compound & system & theory & remark & result \\
\hline
one F atom replacing one O atom in amorphous In-Ga oxide (In:Ga atomic ratio 3:1) & at an O site originally bonded to Ga at 1.82 Å, In at 2.23 Å, In at 2.24 Å, Fermi level at the conduction band minimum, against ½F2 and ½O2 & DD-PBE0 & a learned potential made the glass; not checked against measurements; one site in one model & energy required to form the defect in charge state +1 -0.97 eV \\
COOH adsorbed on Si/Ti-terminated Ti5Si3(0001) & - & RPBE//rev-vdW-DF2 & the same calculation in rev-vdW-DF2 missed its lab check; the program warned about an electronic state & formation energy E_f with respect to gaseous H₂O, CH₄ and H₂ 1.18 eV \\
near-interfacial oxygen vacancy in the HfO₂/GaN(0001) system & 3.7 Å into the amorphous HfO2 from interface 1, the Ga face, (0001), of GaN against HfO2, at a site bonded to 3 Hf, Fermi level at the VBM of GaN, against O2 molecules & hybrid DFT (HSE06) & one site in one model; not checked against measurements & formation energy of the 0 charge state 6.21 eV \\
a Si vacancy near the interface of Si2N2O on Si(001) & 5.0 Å into the Si from interface 2, at a site bonded to 4 Si, Fermi level at the VBM of Si, against Si & hybrid DFT (HSE06) & one site in one model; a nearby site is lower; a lower state of another sort isn't counted; its rebonding leaves an atom further out short of a bond; not converged with the cell's size; not checked against measurements & formation energy of the +1 charge state 3.30 eV \\
CH on the Si-terminated tetragonal WSi₂(112) surface at an initial Cl coverage of 4.8 atoms/nm² & 1.24 nm² cell & r2SCAN+rVV10//rev-vdW-DF2 & the same calculation in rev-vdW-DF2 missed its lab check on clean surfaces & E_form using CH₄ gas and H₂ gas as references 0.92 eV \\
CCHCHCHCO adsorbed on Rh(100) & - & optB88-vdW//rev-vdW-DF2 & the same calculation in rev-vdW-DF2 missed its lab check & formation energy E_f with respect to gaseous CH₄, H₂O and H₂ 4.83 eV \\
H interstitial near the amorphous Al₂O₃/amorphous Si₃N₄ interface & 2.3 Å into the amorphous Si3N4 from interface 2, bonded to 1 N at charge +1, bonded to 1 Si at charge -1, Fermi level at the VBM of amorphous Si3N4, against H2 molecules & hybrid DFT (HSE06) & one site in one model; not checked against measurements & formation energy of the +1 charge state -2.17 eV; formation energy of the -1 charge state 2.60 eV \\
CCHCHCHCCHCHC on the (111) surface of platinum & - & optB88-vdW//rev-vdW-DF2 & the same calculation in rev-vdW-DF2 missed its lab check & E_form using CH₄ gas and H₂ gas as references 8.61 eV \\
interstitial In near the interface of amorphous Al2O3 on amorphous InGaZn4O7 & 1.6 Å into the amorphous InGaZn4O7 from interface 2, bonded to 5 O at charge +3, bonded to 4 O + 1 Zn at charge +1, Fermi level at the VBM of amorphous InGaZn4O7, against tetragonal In & DFT (r2SCAN) & one site in one model; includes a wider rearrangement of the stack; the defect moves or rebonds away from this site; not converged with the cell's size; its depth differs with its charge; not checked against measurements & formation energy of the +3 charge state -4.03 eV \\
an O vacancy near the interface of amorphous HfO2 on amorphous Al2O3 & 5.0 Å into the amorphous Al2O3 from interface 1, at a site bonded to 3 Al, Fermi level at the VBM of amorphous HfO2, against O2 molecules & hybrid DFT (HSE06) & one site in one model; includes a wider rearrangement of the stack; not converged with the cell's size; an unsure charge correction; not checked against measurements & formation energy of the +1 charge state 3.48 eV \\
CH₃N(CH)CH₂/Ni₂Al₃(101̄1) (Al-terminated) & - & r2SCAN+rVV10//rev-vdW-DF2 & the same calculation in rev-vdW-DF2 missed its lab check & formation energy E_f with respect to gaseous CH₄, NH₃ and H₂ 2.37 eV \\
O vacancy in the interfacial region of orthorhombic HfO₂(100) on amorphous SiO₂ & 0.3 Å into the orthorhombic HfO2 from interface 1, at a site bonded to 2 Hf + 1 Si, Fermi level at the VBM of orthorhombic HfO2, against O2 molecules & hybrid DFT (HSE06) & one site in one model; not checked against measurements & formation energy of the +2 charge state -2.11 eV; formation energy of the 0 charge state 5.43 eV; formation energy of the -1 charge state 10.47 eV; formation energy of the -2 charge state 15.61 eV \\